Computed values

[r2SCAN] CaMg4Sn2 [R-3m], (10-17) surface: ΔE_ads of undissociated NH₃ at the r²SCAN level = -0.99 eV
[r2SCAN] Er₇Ni₂Te₂(011) surface [Imm2, No. 44]: ΔE_ads of undissociated NH₃ at the r²SCAN level = -0.94 eV
[r2SCAN] TiNb₄C₄(312̄) surface [C2/m, No. 12]: ΔE_ads of undissociated NH₃ at the r²SCAN level = -0.96 eV
[r2SCAN] Dy₅SiS₅(101̄) surface [Cm, No. 8]: ΔE_ads of undissociated NH₃ at the r²SCAN level = -1.06 eV